First-principles data

Formula & Case & Method & Remark & ⁴⁷Ti quadrupolar coupling constant [MHz] & η \\
\hline
anatase TiO2 & Fe substituting for Ti (Fe_Ti), charge +2, spin 2, about Cs symmetry, nucleus: Ti with 6 O at 1.89 to 2.03 Å, 3.02 Å from the atom with the most spin & DFT-HSE06 & not checked against measurements; a lower, rearranged state exists; the sign means little, as η is near 1 & -8.40 & 0.94 \\